- Cs2Cu3PuCl12 in C2/m: r²SCAN+U+rVV10 site moments (Pu) 3.86 μB